Task: estimate the DFT-HSE06 result for substitutional Mn on the Mg site (Mn_Mg) in MgO (spin-3/2 center with net charge +2 and approximately cubic (O_h) symmetry).
Answer: net spin on all the Mg atoms 0.02 electrons, net spin on all the Mn atoms 3.00 electrons and net spin on all the O atoms -0.02 electrons